Relaxed structures from a DFT study of Ti substituting for Cu at the coincidence interface of Al-terminated θ-CuAl2(001) with Ti(0001)

They can include metastable forms and reference structures, such as a clean host or a free molecule. Learned potentials proposed many of the starting structures, and made any amorphous part.

A slab (Al60Cu29Ti61, net moment 6.4 μB), relaxed in r2SCAN with the first 33 atoms held:
150
Lattice="6.0007 6.0007 0 -12.0015 6.0007 0 0 0 32.61" pbc="T T F"
Ti -7.492 8.605 13.248
Ti 0.922 6.165 13.272
Ti -0.301 1.353 13.446
Ti -3.84 4.972 13.382
Ti 3.599 5.186 13.503
Ti -0.138 8.637 13.491
Ti -2.746 9.723 13.536
Ti -0.957 4.064 13.693
Ti -9.323 6.45 13.74
Ti -4.796 7.582 13.754
Ti 1.766 3.114 14.02
Ti -6.548 5.341 14.112
Ti -2.065 6.854 14.126
Ti -3.009 1.9 14.181
Ti -5.499 10.45 14.173
Cu -2.578 4.207 15.581
Cu 0.561 7.338 15.555
Cu -8.02 9.751 15.587
Al -4.906 3.702 15.719
Cu -11.01 6.674 15.705
Al -6.831 7.6 15.739
Al 1.985 5.353 15.826
Al -0.518 2.738 15.978
Al -9.131 5.097 15.972
Al 4.624 6.164 15.962
Al -4.099 6.186 16.127
Cu -3.94 8.69 16.074
Al -1.425 8.85 16.081
Al -0.828 5.589 16.41
Cu -6.556 5.29 16.787
Al -9.556 8.259 16.788
Al -5.887 10.033 16.922
Al -3.26 1.994 16.977
Ti -2.146 5.586 6.495
Ti -7.034 4.198 6.625
Ti 2.477 6.783 6.648
Ti 1.299 1.801 6.702
Ti 0.708 4.712 6.695
Ti 5.41 5.877 6.682
Ti -7.881 7.081 6.691
Ti -3.025 8.303 6.705
Ti -5.911 8.976 6.737
Ti -3.984 3.6 6.791
Ti -1.34 2.508 7.039
Ti -9.729 4.931 7.022
Ti 3.45 3.722 7.11
Ti -0.161 7.316 7.094
Ti -4.888 6.177 7.162
Ti -5.761 3.298 8.896
Ti -1.036 4.473 8.863
Ti 3.782 5.669 8.859
Ti -6.855 5.793 8.935
Ti -5.67 10.606 8.949
Ti -3.253 2.196 9.022
Ti 1.501 3.342 8.954
Ti -9.431 6.829 8.95
Ti -2.108 6.995 8.964
Ti -4.587 8.095 9
Ti 1.141 6.02 9.185
Ti -2.454 9.678 9.191
Ti -0.113 1.258 9.264
Ti -7.255 8.43 9.251
Ti -3.656 4.856 9.351
Ti 3.293 3.9 11.036
Ti -0.282 7.499 10.977
Ti -1.499 2.716 11.23
Ti -9.887 5.051 11.231
Ti -5.096 6.325 11.204
Ti -6.715 4.167 11.438
Ti 2.923 6.588 11.381
Ti 0.681 4.221 11.47
Ti -1.817 5.382 11.461
Ti -7.74 6.629 11.468
Ti -10.268 7.715 11.487
Ti -5.463 8.987 11.488
Ti -6.549 11.445 11.508
Ti -4.183 3.032 11.553
Ti -2.934 7.879 11.587
Cu 3.396 4.502 17.795
Cu -5.541 7.433 17.818
Cu 0.256 1.416 17.901
Cu -2.754 4.48 17.91
Cu 0.313 7.401 17.914
Cu -2.447 10.146 17.987
Al -9.615 6.323 18.883
Al -7.698 8.332 18.932
Al 1.266 3.489 19.049
Al -1.683 2.434 19.14
Al -4.724 3.434 19.123
Al -3.664 6.447 19.12
Al 2.381 6.415 19.132
Al -4.554 9.376 19.107
Al -6.614 5.408 19.233
Al -0.675 5.395 19.162
Al -6.552 11.342 19.157
Al -1.682 8.253 19.252
Cu 3.369 4.374 20.194
Cu 0.341 1.413 20.279
Cu -8.656 4.42 20.337
Cu -2.692 4.421 20.312
Cu 0.376 7.402 20.349
Cu -5.689 7.466 20.26
Al 1.28 5.319 21.42
Al 4.291 6.45 21.444
Al -9.627 8.36 21.408
Al -6.621 9.495 21.441
Al -3.607 2.402 21.502
Al -6.605 3.446 21.548
Al -0.64 3.489 21.511
Al -10.694 5.4 21.479
Al -4.753 5.397 21.495
Al -7.745 6.478 21.491
Al -1.703 6.475 21.521
Al -3.618 8.369 21.526
Cu 3.337 4.399 22.624
Cu -5.705 7.455 22.647
Cu 0.304 1.412 22.7
Cu -8.671 4.407 22.723
Cu -2.722 4.478 22.715
Cu 0.354 7.399 22.796
Al 2.504 6.5 23.56
Al 1.288 3.446 23.708
Al -3.654 6.581 23.839
Al -7.78 8.401 23.805
Al -4.813 9.57 23.81
Al -1.683 2.551 23.902
Al -6.623 5.4 23.851
Al -0.678 5.387 23.917
Al 5.256 5.472 23.942
Al -9.663 6.484 23.859
Al -1.637 8.386 23.95
Al -4.721 3.439 23.964
Cu -5.785 7.538 25.069
Cu -8.685 4.434 25.165
Cu 3.138 4.515 25.183
Cu -2.744 4.582 25.156
Cu 0.185 1.524 25.261
Ti 0.729 7.117 25.492
Al 3.623 6.797 25.977
Al -10.759 5.396 26.119
Al -9.505 8.219 26.063
Al -3.814 8.483 26.139
Al -6.684 9.631 26.061
Al -6.539 3.499 26.179
Al 0.836 4.489 26.185
Al -4.774 5.646 26.175
Al -7.649 6.387 26.194
Al -1.86 6.727 26.157
Al -3.896 3.037 26.646
Al -1.262 3.111 26.635

A slab (Al60Cu29Ti61, net moment 6.4 μB), relaxed in r2SCAN with the first 33 atoms held:
150
Lattice="6.0007 6.0007 0 -12.0015 6.0007 0 0 0 32.61" pbc="T T F"
Ti -7.492 8.605 13.248
Ti 0.922 6.165 13.272
Ti -0.301 1.353 13.446
Ti -3.84 4.972 13.382
Ti 3.599 5.186 13.503
Ti -0.138 8.637 13.491
Ti -2.746 9.723 13.536
Ti -0.957 4.064 13.693
Ti -9.323 6.45 13.74
Ti -4.796 7.582 13.754
Ti 1.766 3.114 14.02
Ti -6.548 5.341 14.112
Ti -2.065 6.854 14.126
Ti -3.009 1.9 14.181
Ti -5.499 10.45 14.173
Cu -2.578 4.207 15.581
Cu 0.561 7.338 15.555
Cu -8.02 9.751 15.587
Al -4.906 3.702 15.719
Cu -11.01 6.674 15.705
Al -6.831 7.6 15.739
Al 1.985 5.353 15.826
Al -0.518 2.738 15.978
Al -9.131 5.097 15.972
Al 4.624 6.164 15.962
Al -4.099 6.186 16.127
Cu -3.94 8.69 16.074
Al -1.425 8.85 16.081
Al -0.828 5.589 16.41
Cu -6.556 5.29 16.787
Al -9.556 8.259 16.788
Al -5.887 10.033 16.922
Al -3.26 1.994 16.977
Ti -2.145 5.583 6.493
Ti -7.035 4.201 6.626
Ti 2.479 6.784 6.648
Ti 1.301 1.802 6.702
Ti 0.71 4.712 6.695
Ti 5.413 5.877 6.681
Ti -7.878 7.08 6.691
Ti -3.019 8.301 6.704
Ti -5.911 8.977 6.736
Ti -3.983 3.601 6.793
Ti -1.34 2.507 7.037
Ti -9.728 4.931 7.023
Ti 3.452 3.721 7.111
Ti -0.161 7.316 7.096
Ti -4.887 6.176 7.162
Ti -5.76 3.298 8.896
Ti -1.035 4.472 8.861
Ti 3.784 5.67 8.858
Ti -6.853 5.793 8.937
Ti -9.428 6.83 8.95
Ti -5.67 10.606 8.95
Ti -3.252 2.196 9.022
Ti 1.502 3.342 8.955
Ti -2.107 6.993 8.964
Ti -4.586 8.096 8.998
Ti 1.141 6.02 9.186
Ti -2.453 9.676 9.191
Ti -0.111 1.257 9.262
Ti -7.253 8.43 9.252
Ti -3.655 4.855 9.352
Ti 3.295 3.9 11.036
Ti -0.281 7.499 10.978
Ti -1.498 2.717 11.23
Ti -9.885 5.051 11.229
Ti -5.094 6.325 11.204
Ti -6.714 4.167 11.437
Ti 2.923 6.587 11.382
Ti 0.683 4.221 11.472
Ti -1.815 5.381 11.461
Ti -7.739 6.629 11.468
Ti -10.267 7.713 11.485
Ti -5.461 8.986 11.487
Ti -6.548 11.444 11.508
Ti -4.182 3.032 11.553
Ti -2.934 7.88 11.587
Cu 3.424 4.495 17.837
Cu -5.542 7.429 17.819
Cu 0.29 1.432 17.888
Cu -2.706 4.433 17.91
Cu 0.332 7.356 17.907
Cu -2.461 10.134 17.992
Al -9.601 6.304 18.849
Al -7.699 8.322 18.969
Al -1.642 2.393 19.143
Al -4.721 3.413 19.101
Al 1.344 3.489 19.074
Al -3.668 6.402 19.099
Al -4.57 9.362 19.122
Al -6.618 5.379 19.23
Al -0.637 5.361 19.17
Al 2.385 6.407 19.154
Al -1.695 8.213 19.223
Al -6.514 11.37 19.16
Cu 0.443 1.425 20.262
Cu -2.679 4.376 20.299
Cu 3.419 4.402 20.277
Cu -5.679 7.423 20.258
Cu 0.366 7.388 20.318
Cu -8.654 4.382 20.352
Al 4.341 6.516 21.399
Al -6.574 9.436 21.445
Al -3.625 2.327 21.502
Al -6.618 3.417 21.543
Al -0.561 3.498 21.452
Al -4.733 5.338 21.463
Al -10.639 5.414 21.453
Al 1.342 5.358 21.503
Al -1.703 6.406 21.512
Al -7.758 6.466 21.509
Al -3.604 8.291 21.507
Al -9.566 8.434 21.495
Cu 0.444 1.508 22.698
Cu -2.677 4.367 22.694
Cu 3.445 4.49 22.734
Cu -5.707 7.359 22.66
Cu 0.313 7.375 22.728
Cu -8.69 4.379 22.751
Al -6.393 11.387 23.54
Al -1.649 2.32 23.709
Al -6.64 5.306 23.798
Al -3.637 6.371 23.816
Al -4.723 9.267 23.832
Al -4.732 3.374 23.893
Al 1.47 3.557 23.919
Al -0.614 5.295 23.852
Al 2.328 6.484 23.893
Al -1.8 8.289 23.884
Al -7.692 8.39 23.924
Al -9.646 6.443 24.024
Cu -5.683 7.203 25.117
Cu -2.664 4.138 25.181
Cu 0.18 7.395 25.182
Cu 0.24 1.292 25.259
Cu -2.914 10.305 25.256
Ti 3.878 4.771 25.417
Al -5.277 10.921 25.967
Al 2.472 2.483 26.144
Al -6.74 3.591 26.057
Al -0.404 3.562 26.054
Al -4.622 5.313 26.136
Al -7.813 6.305 26.133
Al -3.629 8.096 26.133
Al -2.149 1.353 26.192
Al 1.394 5.448 26.219
Al -1.75 6.231 26.157
Al -6.841 8.76 26.536
Al -4.295 2.724 26.571

A slab (Al60Cu29Ti61, net moment 7.9 μB), relaxed in r2SCAN with the first 33 atoms held:
150
Lattice="6.0007 6.0007 0 -12.0015 6.0007 0 0 0 32.61" pbc="T T F"
Ti -7.492 8.605 13.248
Ti 0.922 6.165 13.272
Ti -0.301 1.353 13.446
Ti -3.84 4.972 13.382
Ti 3.599 5.186 13.503
Ti -0.138 8.637 13.491
Ti -2.746 9.723 13.536
Ti -0.957 4.064 13.693
Ti -9.323 6.45 13.74
Ti -4.796 7.582 13.754
Ti 1.766 3.114 14.02
Ti -6.548 5.341 14.112
Ti -2.065 6.854 14.126
Ti -3.009 1.9 14.181
Ti -5.499 10.45 14.173
Cu -2.578 4.207 15.581
Cu 0.561 7.338 15.555
Cu -8.02 9.751 15.587
Al -4.906 3.702 15.719
Cu -11.01 6.674 15.705
Al -6.831 7.6 15.739
Al 1.985 5.353 15.826
Al -0.518 2.738 15.978
Al -9.131 5.097 15.972
Al 4.624 6.164 15.962
Al -4.099 6.186 16.127
Cu -3.94 8.69 16.074
Al -1.425 8.85 16.081
Al -0.828 5.589 16.41
Cu -6.556 5.29 16.787
Al -9.556 8.259 16.788
Al -5.887 10.033 16.922
Al -3.26 1.994 16.977
Ti -2.146 5.585 6.495
Ti -7.033 4.198 6.625
Ti 2.477 6.782 6.649
Ti 1.299 1.801 6.703
Ti 0.708 4.711 6.694
Ti 5.411 5.877 6.683
Ti -7.881 7.082 6.692
Ti -3.023 8.301 6.705
Ti -5.911 8.978 6.738
Ti -3.983 3.6 6.793
Ti -1.34 2.506 7.04
Ti -9.728 4.93 7.022
Ti 3.45 3.723 7.11
Ti -0.161 7.316 7.094
Ti -4.888 6.176 7.162
Ti -5.761 3.297 8.896
Ti -1.036 4.473 8.863
Ti 3.783 5.669 8.859
Ti -6.855 5.792 8.935
Ti -3.253 2.196 9.023
Ti 1.502 3.342 8.954
Ti -9.431 6.829 8.951
Ti -2.108 6.994 8.964
Ti -4.587 8.095 9
Ti -5.669 10.606 8.951
Ti 1.141 6.02 9.185
Ti -2.454 9.677 9.19
Ti -0.113 1.258 9.265
Ti -7.255 8.43 9.251
Ti -3.656 4.855 9.352
Ti 3.294 3.899 11.036
Ti -0.282 7.499 10.977
Ti -1.5 2.717 11.232
Ti -9.887 5.051 11.229
Ti -5.096 6.325 11.205
Ti -6.715 4.167 11.437
Ti 2.922 6.587 11.382
Ti 0.682 4.221 11.47
Ti -1.816 5.382 11.462
Ti -7.74 6.629 11.469
Ti -10.268 7.714 11.487
Ti -5.463 8.986 11.488
Ti -6.548 11.445 11.509
Ti -4.183 3.032 11.554
Ti -2.934 7.879 11.586
Cu 3.386 4.505 17.808
Cu -5.531 7.416 17.812
Cu 0.25 1.416 17.881
Cu -2.725 4.453 17.914
Cu 0.332 7.377 17.935
Cu -2.434 10.123 17.972
Al -9.607 6.305 18.83
Al -7.693 8.318 18.916
Al 1.264 3.5 19.044
Al -3.646 6.418 19.113
Al -4.55 9.362 19.087
Al -6.549 11.334 19.148
Al -1.684 2.412 19.153
Al -4.677 3.39 19.155
Al -6.571 5.355 19.225
Al -0.675 5.4 19.189
Al 2.371 6.418 19.171
Al -1.667 8.233 19.256
Cu 0.373 1.396 20.225
Cu 3.362 4.38 20.212
Cu -5.67 7.438 20.237
Cu -8.641 4.404 20.304
Cu -2.675 4.401 20.329
Cu 0.371 7.391 20.401
Al 2.379 2.381 21.402
Al -10.679 5.366 21.414
Al -7.738 6.478 21.445
Al 4.276 6.466 21.433
Al -6.621 9.456 21.409
Al -0.602 3.487 21.483
Al -4.724 5.35 21.482
Al 1.295 5.361 21.537
Al -3.582 8.325 21.493
Al -3.624 2.376 21.569
Al -6.603 3.431 21.566
Al -1.675 6.433 21.581
Cu 0.344 1.397 22.597
Cu 3.342 4.424 22.619
Cu -5.678 7.423 22.619
Cu -8.662 4.396 22.667
Cu -2.668 4.417 22.747
Cu 0.346 7.409 22.876
Al -6.618 11.348 23.737
Al -1.696 2.332 23.775
Al 1.311 3.425 23.778
Al -6.633 5.401 23.797
Al -9.619 6.486 23.776
Al -3.636 6.499 23.807
Al -7.731 8.34 23.762
Al -4.726 9.478 23.755
Al -4.716 3.446 24.001
Al -0.606 5.383 24.006
Al 2.38 6.398 23.977
Al -1.7 8.413 24.009
Cu 0.343 1.385 25.016
Cu -5.705 7.437 25.036
Cu 3.403 4.309 25.062
Cu -8.745 4.501 25.096
Cu -2.667 4.402 25.189
Ti 0.347 7.42 25.648
Al -6.57 9.452 26.043
Al -4.774 11.372 26.047
Al 2.339 2.339 26.123
Al -0.59 3.384 26.131
Al -7.747 6.527 26.096
Al -3.139 2.196 26.191
Al -6.729 3.813 26.232
Al 1.444 5.058 26.241
Al -4.702 5.49 26.169
Al 4.534 6.189 26.196
Al -2.13 6.571 26.226
Al -3.839 8.562 26.177

A slab (Al60Cu29Ti61, net moment 10.7 μB), relaxed in r2SCAN with the first 33 atoms held:
150
Lattice="6.0007 6.0007 0 -12.0015 6.0007 0 0 0 32.61" pbc="T T F"
Ti -7.492 8.605 13.248
Ti 0.922 6.165 13.272
Ti -0.301 1.353 13.446
Ti -3.84 4.972 13.382
Ti 3.599 5.186 13.503
Ti -0.138 8.637 13.491
Ti -2.746 9.723 13.536
Ti -0.957 4.064 13.693
Ti -9.323 6.45 13.74
Ti -4.796 7.582 13.754
Ti 1.766 3.114 14.02
Ti -6.548 5.341 14.112
Ti -2.065 6.854 14.126
Ti -3.009 1.9 14.181
Ti -5.499 10.45 14.173
Cu -2.578 4.207 15.581
Cu 0.561 7.338 15.555
Cu -8.02 9.751 15.587
Al -4.906 3.702 15.719
Cu -11.01 6.674 15.705
Al -6.831 7.6 15.739
Al 1.985 5.353 15.826
Al -0.518 2.738 15.978
Al -9.131 5.097 15.972
Al 4.624 6.164 15.962
Al -4.099 6.186 16.127
Cu -3.94 8.69 16.074
Al -1.425 8.85 16.081
Al -0.828 5.589 16.41
Cu -6.556 5.29 16.787
Al -9.556 8.259 16.788
Al -5.887 10.033 16.922
Al -3.26 1.994 16.977
Ti -4.969 6.259 5.008
Ti -6.986 4.325 6.618
Ti 0.589 4.684 6.644
Ti -2.325 5.487 6.585
Ti 2.525 6.677 6.624
Ti -7.685 7.004 6.649
Ti 1.342 1.787 6.656
Ti -4.179 3.584 6.655
Ti 5.44 5.86 6.668
Ti -3.072 8.221 6.669
Ti -5.785 8.902 6.679
Ti -1.333 2.514 6.964
Ti -9.722 4.933 6.985
Ti 3.476 3.712 7.094
Ti -0.177 7.382 7.099
Ti -4.934 6.169 7.361
Ti -3.255 2.207 8.927
Ti -5.777 3.309 8.92
Ti 1.518 3.363 8.908
Ti -1.033 4.447 8.88
Ti 3.816 5.679 8.869
Ti -9.415 6.855 8.91
Ti -5.646 10.62 8.938
Ti -2.109 6.97 8.969
Ti -6.908 5.781 9.062
Ti 1.143 6.029 9.123
Ti -4.57 8.127 9.08
Ti -0.096 1.282 9.213
Ti -7.229 8.435 9.215
Ti -2.455 9.654 9.174
Ti -3.643 4.817 9.423
Ti 3.303 3.902 11.018
Ti -0.272 7.479 10.962
Ti -1.505 2.7 11.226
Ti -9.867 5.064 11.199
Ti -5.094 6.33 11.212
Ti 2.919 6.58 11.362
Ti -4.182 3.012 11.542
Ti -6.72 4.16 11.464
Ti 0.685 4.228 11.451
Ti -1.803 5.376 11.477
Ti 5.458 5.462 11.495
Ti -7.742 6.651 11.489
Ti -10.272 7.724 11.472
Ti -5.46 9.003 11.504
Ti -2.926 7.879 11.601
Cu 3.396 4.49 17.811
Cu -5.535 7.424 17.825
Cu 0.262 1.409 17.888
Cu -2.712 4.449 17.914
Cu 0.311 7.399 17.9
Cu -2.451 10.146 17.99
Al -9.612 6.31 18.86
Al -7.685 8.319 18.941
Al -1.669 2.402 19.143
Al -4.704 3.425 19.116
Al 1.279 3.48 19.051
Al -3.663 6.408 19.117
Al 2.368 6.4 19.134
Al -4.549 9.357 19.109
Al -6.605 5.39 19.235
Al -0.655 5.386 19.166
Al -1.695 8.242 19.24
Al -6.548 11.337 19.16
Cu 3.373 4.374 20.215
Cu 0.381 1.39 20.251
Cu -8.653 4.411 20.346
Cu -2.672 4.396 20.321
Cu -5.669 7.437 20.277
Cu 0.369 7.4 20.31
Al -9.614 8.371 21.431
Al -6.617 9.449 21.449
Al -3.605 2.357 21.514
Al -6.607 3.452 21.538
Al -0.607 3.46 21.497
Al 1.302 5.343 21.473
Al -10.685 5.366 21.477
Al -4.715 5.369 21.508
Al -1.703 6.447 21.522
Al 4.298 6.446 21.452
Al -7.716 6.467 21.52
Al -3.602 8.347 21.537
Cu 0.342 1.402 22.654
Cu -8.666 4.412 22.74
Cu -2.657 4.405 22.726
Cu 3.347 4.411 22.668
Cu -5.654 7.408 22.688
Cu 0.339 7.411 22.707
Al -7.752 8.357 23.748
Al -6.613 11.334 23.749
Al 1.318 3.459 23.757
Al 2.427 6.456 23.755
Al -1.67 2.349 23.872
Al -4.703 3.45 23.898
Al -6.616 5.378 23.894
Al -0.582 5.366 23.866
Al -9.657 6.46 23.886
Al -3.606 6.463 23.872
Al -1.702 8.367 23.898
Al -4.729 9.445 23.867
Cu 0.333 1.397 25.142
Cu -8.697 4.448 25.222
Cu -2.625 4.364 25.198
Cu -5.688 7.444 25.157
Cu 0.364 7.382 25.172
Al -0.398 3.576 26.044
Al 1.576 5.326 26.047
Al -3.476 2.161 26.055
Al 2.367 2.581 26.081
Al -6.561 3.504 26.13
Al -4.726 5.361 26.128
Al 4.289 6.206 26.053
Al -1.739 6.479 26.118
Al -7.834 6.65 26.059
Al -3.581 8.312 26.113
Al -6.913 9.479 26.052
Al -4.932 11.222 26.054

A slab (Al60Cu29Ti61, net moment 8.6 μB), relaxed in r2SCAN with the first 33 atoms held:
150
Lattice="6.0007 6.0007 0 -12.0015 6.0007 0 0 0 32.61" pbc="T T F"
Ti -7.492 8.605 13.248
Ti 0.922 6.165 13.272
Ti -0.301 1.353 13.446
Ti -3.84 4.972 13.382
Ti 3.599 5.186 13.503
Ti -0.138 8.637 13.491
Ti -2.746 9.723 13.536
Ti -0.957 4.064 13.693
Ti -9.323 6.45 13.74
Ti -4.796 7.582 13.754
Ti 1.766 3.114 14.02
Ti -6.548 5.341 14.112
Ti -2.065 6.854 14.126
Ti -3.009 1.9 14.181
Ti -5.499 10.45 14.173
Cu -2.578 4.207 15.581
Cu 0.561 7.338 15.555
Cu -8.02 9.751 15.587
Al -4.906 3.702 15.719
Cu -11.01 6.674 15.705
Al -6.831 7.6 15.739
Al 1.985 5.353 15.826
Al -0.518 2.738 15.978
Al -9.131 5.097 15.972
Al 4.624 6.164 15.962
Al -4.099 6.186 16.127
Cu -3.94 8.69 16.074
Al -1.425 8.85 16.081
Al -0.828 5.589 16.41
Cu -6.556 5.29 16.787
Al -9.556 8.259 16.788
Al -5.887 10.033 16.922
Al -3.26 1.994 16.977
Ti -4.975 6.26 5.006
Ti -6.986 4.324 6.618
Ti -2.343 5.486 6.596
Ti 2.486 6.702 6.629
Ti -7.69 7.009 6.647
Ti 1.324 1.817 6.675
Ti -4.152 3.615 6.667
Ti 0.631 4.711 6.662
Ti 5.419 5.874 6.676
Ti -3.075 8.226 6.672
Ti -5.799 8.901 6.681
Ti -1.331 2.513 6.993
Ti -9.733 4.935 7.003
Ti 3.477 3.702 7.077
Ti -0.162 7.359 7.083
Ti -4.948 6.176 7.359
Ti -3.258 2.205 8.945
Ti -5.775 3.308 8.909
Ti 1.52 3.363 8.916
Ti -1.023 4.454 8.878
Ti 3.802 5.677 8.854
Ti -9.416 6.861 8.911
Ti -5.665 10.614 8.94
Ti -2.104 6.973 8.966
Ti -6.914 5.777 9.062
Ti 1.139 6.034 9.149
Ti -4.569 8.13 9.079
Ti -0.095 1.272 9.231
Ti -7.229 8.428 9.225
Ti -2.455 9.652 9.183
Ti -3.639 4.822 9.408
Ti 3.305 3.904 11.022
Ti -0.279 7.488 10.972
Ti -1.504 2.706 11.221
Ti -9.871 5.067 11.19
Ti -5.095 6.328 11.206
Ti 2.924 6.582 11.366
Ti -4.182 3.013 11.541
Ti -6.718 4.161 11.461
Ti 0.687 4.226 11.457
Ti -1.802 5.377 11.473
Ti -7.742 6.647 11.491
Ti -10.268 7.725 11.475
Ti -5.457 9.001 11.505
Ti -6.543 11.457 11.501
Ti -2.929 7.876 11.601
Cu 3.396 4.49 17.811
Cu -5.535 7.424 17.825
Cu 0.262 1.41 17.888
Cu -2.712 4.449 17.914
Cu 0.311 7.4 17.9
Cu -2.451 10.146 17.99
Al -9.612 6.31 18.86
Al -7.685 8.32 18.941
Al -1.669 2.402 19.143
Al -4.704 3.426 19.116
Al 1.279 3.481 19.051
Al -3.664 6.408 19.117
Al 2.368 6.4 19.133
Al -4.549 9.357 19.109
Al -6.605 5.391 19.235
Al -0.655 5.386 19.166
Al -1.695 8.242 19.24
Al -6.548 11.337 19.159
Cu 3.373 4.375 20.215
Cu 0.381 1.391 20.251
Cu -8.653 4.412 20.346
Cu -2.672 4.396 20.321
Cu -5.669 7.438 20.277
Cu 0.369 7.401 20.31
Al -9.614 8.372 21.431
Al -6.617 9.45 21.449
Al -3.605 2.357 21.514
Al -6.607 3.452 21.538
Al -0.607 3.46 21.496
Al 1.302 5.343 21.474
Al -10.686 5.367 21.477
Al -4.715 5.369 21.508
Al -1.703 6.447 21.522
Al 4.298 6.446 21.452
Al -7.716 6.468 21.52
Al -3.602 8.347 21.537
Cu 0.342 1.403 22.654
Cu -8.666 4.412 22.74
Cu -2.657 4.405 22.726
Cu 3.346 4.411 22.667
Cu -5.654 7.408 22.688
Cu 0.339 7.411 22.707
Al -7.753 8.357 23.747
Al -6.613 11.335 23.749
Al 1.318 3.46 23.757
Al 2.427 6.457 23.755
Al -1.67 2.35 23.872
Al -4.703 3.45 23.898
Al -6.616 5.379 23.894
Al -0.582 5.367 23.866
Al -9.658 6.461 23.886
Al -3.606 6.463 23.872
Al -1.702 8.367 23.898
Al -4.729 9.446 23.867
Cu 0.333 1.398 25.141
Cu -8.697 4.449 25.221
Cu -2.626 4.365 25.198
Cu -5.688 7.445 25.157
Cu 0.364 7.382 25.172
Al -0.398 3.577 26.044
Al 1.577 5.325 26.047
Al -3.477 2.162 26.055
Al 2.366 2.581 26.081
Al -6.561 3.503 26.13
Al -4.727 5.361 26.128
Al 4.29 6.208 26.054
Al -1.739 6.48 26.118
Al -7.834 6.65 26.059
Al -3.581 8.313 26.113
Al -6.914 9.48 26.051
Al -4.933 11.223 26.054

A slab (Al60Cu29Ti61, net moment 10.6 μB), relaxed in r2SCAN with the first 33 atoms held:
150
Lattice="6.0007 6.0007 0 -12.0015 6.0007 0 0 0 32.61" pbc="T T F"
Ti -7.492 8.605 13.248
Ti 0.922 6.165 13.272
Ti -0.301 1.353 13.446
Ti -3.84 4.972 13.382
Ti 3.599 5.186 13.503
Ti -0.138 8.637 13.491
Ti -2.746 9.723 13.536
Ti -0.957 4.064 13.693
Ti -9.323 6.45 13.74
Ti -4.796 7.582 13.754
Ti 1.766 3.114 14.02
Ti -6.548 5.341 14.112
Ti -2.065 6.854 14.126
Ti -3.009 1.9 14.181
Ti -5.499 10.45 14.173
Cu -2.578 4.207 15.581
Cu 0.561 7.338 15.555
Cu -8.02 9.751 15.587
Al -4.906 3.702 15.719
Cu -11.01 6.674 15.705
Al -6.831 7.6 15.739
Al 1.985 5.353 15.826
Al -0.518 2.738 15.978
Al -9.131 5.097 15.972
Al 4.624 6.164 15.962
Al -4.099 6.186 16.127
Cu -3.94 8.69 16.074
Al -1.425 8.85 16.081
Al -0.828 5.589 16.41
Cu -6.556 5.29 16.787
Al -9.556 8.259 16.788
Al -5.887 10.033 16.922
Al -3.26 1.994 16.977
Ti -0.162 7.389 4.986
Ti -4.274 3.428 6.645
Ti -7.012 4.11 6.572
Ti 2.42 6.698 6.62
Ti -2.869 8.225 6.642
Ti 1.304 1.818 6.664
Ti 0.562 4.782 6.653
Ti -2.209 5.492 6.664
Ti 5.411 5.891 6.678
Ti -7.825 7.051 6.678
Ti -5.847 9.024 6.681
Ti -1.343 2.54 6.987
Ti -9.722 4.91 7
Ti 3.447 3.739 7.072
Ti -4.943 6.148 7.122
Ti -0.179 7.363 7.328
Ti -3.27 2.212 8.942
Ti 1.518 3.363 8.907
Ti -1.018 4.452 8.923
Ti 3.803 5.685 8.866
Ti -6.888 5.786 8.934
Ti -9.43 6.839 8.915
Ti -4.603 8.083 8.942
Ti -5.654 10.614 8.938
Ti -5.785 3.339 9.005
Ti -2.154 6.964 9.062
Ti -0.109 1.286 9.22
Ti -7.254 8.44 9.195
Ti -2.475 9.651 9.174
Ti -3.668 4.843 9.331
Ti 1.17 5.994 9.27
Ti 3.301 3.905 11.015
Ti -0.299 7.491 11.005
Ti -1.507 2.697 11.229
Ti -9.882 5.06 11.221
Ti -5.099 6.319 11.186
Ti 2.942 6.588 11.378
Ti -4.187 3.029 11.543
Ti -6.74 4.177 11.462
Ti 0.682 4.201 11.469
Ti -1.827 5.369 11.492
Ti -7.745 6.647 11.457
Ti -10.267 7.715 11.474
Ti -5.47 8.987 11.462
Ti -6.539 11.455 11.502
Ti -2.949 7.878 11.602
Cu 3.396 4.49 17.811
Cu -5.535 7.424 17.824
Cu 0.262 1.409 17.888
Cu -2.711 4.449 17.914
Cu 0.312 7.399 17.9
Cu -2.45 10.146 17.99
Al -9.611 6.31 18.86
Al -7.684 8.32 18.941
Al -1.668 2.402 19.143
Al -4.703 3.425 19.116
Al 1.28 3.48 19.051
Al -3.663 6.408 19.116
Al 2.369 6.4 19.134
Al -4.549 9.357 19.109
Al -6.604 5.389 19.235
Al -0.655 5.386 19.166
Al -1.694 8.241 19.24
Al -6.548 11.337 19.16
Cu 3.373 4.374 20.215
Cu 0.381 1.39 20.252
Cu -8.652 4.411 20.345
Cu -2.671 4.396 20.321
Cu -5.668 7.437 20.276
Cu 0.37 7.4 20.31
Al -9.614 8.371 21.431
Al -6.617 9.449 21.449
Al -3.605 2.357 21.514
Al -6.606 3.452 21.538
Al -0.607 3.46 21.497
Al 1.303 5.343 21.474
Al -10.685 5.366 21.477
Al -4.715 5.368 21.508
Al -1.703 6.447 21.522
Al 4.299 6.446 21.452
Al -7.715 6.467 21.52
Al -3.602 8.346 21.536
Cu 0.342 1.402 22.654
Cu -8.666 4.412 22.74
Cu -2.656 4.405 22.726
Cu 3.347 4.411 22.668
Cu -5.654 7.408 22.687
Cu 0.339 7.41 22.707
Al -7.752 8.356 23.747
Al -6.613 11.335 23.749
Al 1.319 3.459 23.757
Al 2.428 6.457 23.755
Al -1.67 2.35 23.872
Al -4.702 3.45 23.898
Al -6.615 5.378 23.894
Al -0.582 5.366 23.867
Al -9.657 6.46 23.886
Al -3.605 6.463 23.871
Al -1.702 8.367 23.898
Al -4.729 9.445 23.867
Cu 0.333 1.397 25.141
Cu -8.697 4.448 25.221
Cu -2.625 4.364 25.198
Cu -5.688 7.445 25.157
Cu 0.365 7.381 25.173
Al -0.397 3.576 26.044
Al 1.579 5.324 26.047
Al -3.476 2.162 26.056
Al 2.366 2.579 26.081
Al -6.56 3.503 26.13
Al -4.726 5.362 26.128
Al 4.29 6.208 26.054
Al -1.738 6.48 26.118
Al -7.834 6.65 26.059
Al -3.581 8.313 26.113
Al -6.915 9.48 26.05
Al -4.932 11.222 26.054
